Crystal & Symmetry & Theory & Volume [Å³ per atom] \\
\hline
WIr$_2$Co & Amm2, orthorhombic & GGA-PBEsol & 13.4 \\